Li2PbGeTeS2Se in Cm, monoclinic by HSE06 (remark: doubtful: the cell and its end members may not have kept one structure) -> ΔH_mix relative to Li2PbGeS3Se (Cm) and Li2PbGeTe3Se (Cm) 20.17 meV/atom